First-principles data

Compound; System; Method; Log10 of H's tracer diffusion coefficient (or its upper limit) at 600 K with 2% of its sites empty, in dynamics under a potential corrected by DFT [cm²/s]; Log ionic conductivity of H (or its upper limit) at 600 K with 2% of its sites empty [log₁₀ of S/cm]; Activation energy of H's diffusion with 2% of its sites empty, in dynamics under a potential corrected by DFT [eV]
cubic perovskite H₃LiSr; element: H, temperature: 600, vacancies: 2; PET-MAD corrected by r2SCAN, by classical dynamics; -6.35; -0.99; 0.36